Task: estimate the r2SCAN+rVV10 result for the ligand transfer F* + SnCl2 → Cl* + SnFCl, which hands Cl to a top Zn atom (originally bonded to 4 F and 1 O) on fluorinated w-ZnO(101̄0) (11.9 F/nm²) (periodic surface cell, 1.34 nm² in area) (remark: the surface is metastable, as it has a lower form).
Answer: bond length of the newly formed Cl–Zn bond in the product state 2.27 Å